DFT results

Cd1 Pb2 Sn1 Te4 [R-3m, rhombohedral]; HSE06; calculated lowest direct band-gap energy E_dir 0.914 eV